Simulation summary

HSE06@PBE gives Cs3KAg2Sb2 (cesium potassium silver antimonide) (Pm, #6) (biaxially strained by +3% in the (001) plane) a theoretical smallest direct gap of 1.574 eV.